Calculated properties

Within harmonic transition-state theory on rev-vdW-DF2, the reaction Mo(acac)* + H* → Mo* + Hacac* on Mo(110) (Hacac: acetylacetone (enol), acac: acetylacetonate) (remark: this method missed its lab check on barriers; the barrier may be far too high, as the path may not begin at the reactant's lowest pose; only an estimate, as no saddle converged) is found to have a 200 °C forward rate constant per site at unit coverages, log10(k/s⁻¹) of -4.1, a 300 °C forward rate constant per site at unit coverages, log10(k/s⁻¹) of -1.2, a 400 °C forward rate constant per site at unit coverages, log10(k/s⁻¹) of 0.7 and a log10(k_rev/s⁻¹) at 300 °C, per site at unit coverages of 9.3. scission of surface-bound CCHCH(O)CC into surface-bound CCCHO and CHC on Ru(101̄5) was studied in harmonic transition-state theory on r2SCAN+rVV10//rev-vdW-DF2 (remark: the same calculation in rev-vdW-DF2 missed its lab check on barriers), where its log10(kf/s⁻¹) at 200 °C equals 3.2, its log10(kf/s⁻¹) at 300 °C equals 5.1, its log10(kf/s⁻¹) at 400 °C equals 6.5 and its log10(k_rev/s⁻¹) at 300 °C, per site at unit coverages equals -3.6.